amorphous Si3N4 with 4.3 NH2 and 4.3 NH per nm², Hf atom (bonded to 4 I, and to 2 N of the surface) of intact adsorbed HfI4, coverage 0.86 per nm²; r2SCAN ΔSCF on r2SCAN+rVV10 geometries (remark: its lab check passed, but had no case like this; one small patch, and a learned potential made the glass; the surface is metastable, as it has a lower form; its calibration, in a metal, may not carry over; at best metastable, as a reacted form is lower; less sure, as electrons probably drifted into a level that the hole pulls down; less sure for a transition metal in a compound); BE(Hf 4f7/2) relative to E_vac of the surface prior to adsorption (single-line experimental calibration) 20.88 eV
Zr–Ba pair (neutral atoms, isolated), lowest electronic state found, head-on collision, by centre-of-mass energy; scalar-relativistic CCSD(T) (remark: not checked against measurements); distance of closest approach at 3 eV 2.094 Å; distance of closest approach at 10 eV 1.852 Å; distance of closest approach at 30 eV 1.581 Å; distance of closest approach at 100 eV 1.269 Å; distance of closest approach at 300 eV 0.982 Å; distance of closest approach at 1000 eV 0.710 Å
wurtzite AlN alloyed with Ca and Hf at 8.33% and 8.33% of the cation sites, respectively, (0001) film at -1% biaxial strain, one quasi-random Al40Ca4Hf4N48 cell, single domain; DFT (r2SCAN) (remark: the same calculation in r2SCAN+rVV10 missed its lab check); piezoelectric charge constant d33,f of a clamped film, perpendicular to the film plane 4.59 pm/V
second transition state in the aqueous cleavage of the Ge-O bond of GeF3-OGe(OH)3 (a cluster model of GeO2) by H2O2 (keeping its O-O bond), 3 further explicit waters, etchant at 1 mol/L, associative path; at this point: H transfer; ωB97M-V/SMD//B3LYP-D4; Wiberg bond index of the Ge–O bond to the leaving group 0.76; IAO charge on the central Ge atom 1.89 e; intrinsic atomic orbital (IAO) charge of the departing oxygen -0.93 e
gaseous CoHI(CO)3; ωB97X-D3(BJ); molecular dipole moment 3.55 D
NbCl₄⁻ + NCO channel of dissociative attachment to NbCl₄(NCO) in the gas phase; r2SCAN-D4//ωB97X-D3(BJ) (remark: not checked against measurements); thermochemical onset at 0 K 0.89 eV
the gas-phase reaction HfCl(OH)3 → HfCl(OH)2 + OH; ωB97M(2)//PBE0-D3(BJ) (remark: not checked against measurements); BDE_298 543.5 kJ/mol
polar orthorhombic (Pca21) ZrO2 with Ti on 6.25% of the cation sites, clamped to the polar phase's (111) plane at -1% biaxial strain, in its own lowest orientation, one quasi-random Zr30Ti2O64 cell; HSE06 on r2SCAN+rVV10 geometries (remark: not checked against measurements); highest occupied energy level vs. that of the ferroelectric Pca2_1 film, aligned on the anions 0.00 eV; lowest unoccupied level relative to that of the polar Pca21 film, aligned at the anions 0.00 eV